Simulation summary

Formula & Space group & Functional & Optical reflectivity R at 450 nm [%] & Optical reflectivity R at 550 nm [%] & Optical reflectivity R at 633 nm [%] & Optical reflectivity R at 650 nm [%] \\
\hline
monoclinic ZnNi & C2/m & DFT (r2SCAN) & 45 & 49 & 55 & 56 \\
tetragonal Ga3IrNi2 & P4/mmm & DFT (r2SCAN) & 42 & 46 & 51 & 53 \\
HoNiSi2 & Cmcm & DFT (r2SCAN) & 46 & 50 & 48 & 47 \\
CaAgTl & P-6m2 & DFT (r2SCAN) & 67 & 63 & 53 & 55 \\
La4ReBr5 & C2/m & r2SCAN+rVV10 & 33 & 28 & 30 & 30 \\
cubic ZrRhBa2O6 & Fm-3m & DFT (r2SCAN) & 17 & 15 & 18 & 18 \\
orthorhombic Cu5Pt5Y2 & Pmmm & DFT (r2SCAN) & 63 & 63 & 62 & 62 \\
orthorhombic Sn3PtNb12 & Pmmm & DFT (r2SCAN) & 57 & 61 & 64 & 64 \\
Ni2IrZn6 & P-3m1 & DFT (r2SCAN) & 49 & 58 & 60 & 60 \\
monoclinic Au5Cu2Pd5 & C2/m & DFT (r2SCAN) & 52 & 57 & 61 & 62 \\
cubic Cu3CeLi4F12 & Im-3 & r2SCAN+U & 6 & 6 & 6 & 6 \\
hexagonal Ga6Pd4Ba & P-6m2 & DFT (r2SCAN) & 54 & 68 & 71 & 71 \\